Computed values

We ran DFT-r2SCAN on an O atom (bonded to 1 Ga and 3 Zn at 1.85 to 2.27 Å) in InGaZnO4 quenched into the amorphous state at 3 K ps⁻¹ (defect-free, quenched sample 7) (remark: such values missed their lab check; a learned potential made the glass) and found that its C_Q (e²qQ/h) of ¹⁷O is 1.93 MHz and its η (EFG) is 0.72.